Simulation summary

Task: estimate the HSE06 on r²SCAN geometries result for an O atom (bonded to 2 In and 1 Ga; 3.28 Å from the defect) at an O vacancy holding one H (charge -1; as H on metal; the missing O was bonded to 1 In, 1 Ga and 1 Zn; nearest metals Zn at 1.6 Å, In at 2.0 Å, Ga at 2.5 Å, Zn at 3.1 Å and Zn at 3.5 Å) in a-InGaZnO4 (cooling rate 270 K/ps) (remark: such values missed their lab check; a learned potential made the glass; it may ionize in a larger cell; metals trap two of the electrons, and in HSE06 such forms are almost never as stable as charge +1; includes a lasting rearrangement of the glass).
Answer: quadrupole coupling C_Q of ¹⁷O 4.54 MHz

Q: What does r²SCAN give for an O atom (bonded to 3 Ga; to 4 Ga without the defect; 2.28 Å from the defect) at an O vacancy (charge 0; the missing O was bonded to 3 Ga; nearest metals Ga at 1.5 Å, Ga at 1.9 Å, Ga at 2.5 Å, Ga at 3.1 Å and Ga at 3.5 Å) in non-crystalline Ga-Zn oxide of metal composition Ga:Zn = 5:1 (remark: such values missed their lab check; a learned potential made the glass)?
A: The quadrupole coupling C_Q of ¹⁷O is 5.01 MHz and the field-gradient asymmetry η is 0.13.

Q: What does LAK on r²SCAN geometries give for an O atom (bonded to 2 In and 1 Ga; 3.58 Å from the defect) at interstitial H (charge -1; as a hydroxyl; nearest metals In at 2.6 Å, In at 2.8 Å, In at 2.8 Å, In at 2.9 Å and Ga at 3.0 Å) in amorphous In-Ga oxide (In:Ga = 3:1) (remark: such values missed their lab check; a learned potential made the glass; the structure isn't a minimum in HSE06; it may ionize in a larger cell; metals trap two of the electrons, and in HSE06 such forms are almost never as stable as charge +1; includes a lasting rearrangement of the glass)?
A: The quadrupole coupling C_Q of ¹⁷O is 4.97 MHz.

Task: estimate the LAK on r²SCAN geometries result for an O atom (bonded to 2 In and 2 Zn at 1.98 to 2.29 Å) in amorphous In-Ga-Zn oxide (In:Ga:Zn = 2:1:1) (defect-free, quenched sample 5) (remark: such values missed their lab check; a learned potential made the glass).
Answer: quadrupole coupling C_Q of ¹⁷O 0.82 MHz